N substituting for O, with H added, near the a-Al2O3/a-InGa3Zn2O8 interface, 6.3 Å into the amorphous InGa3Zn2O8 from interface 1 | HISS (remark: one site in one model; a metastable level in HSE06; the glass itself may hold the carrier; includes a wider rearrangement of the stack; an unsure charge correction; the same calculation in HSE06 missed its lab check) | (+3/+2) charge transition level above the VBM of amorphous InGa3Zn2O8 2.91 eV
Hf-site In near the a-HfO2/a-InGa3Zn2O8 interface, 5.7 Å into the amorphous HfO2 from interface 1, at a site bonded to 7 O | DFT-r2SCAN (remark: one site in one model; the glass itself may hold the carrier; involves a charge at which the stack's own anions bond to each other; the same calculation in HSE06 missed its lab check) | (+1/-1) charge transition level above the VBM of amorphous InGa3Zn2O8 0.71 eV